reaction CH₃CH₂OH* + Cl* → CH₃CH₂O* + HCl* on the Ru(0001) surface by rev-vdW-DF2 (remark: not checked against measurements) -> reaction energy E_rxn, non-interacting separate adsorbates 1.26 eV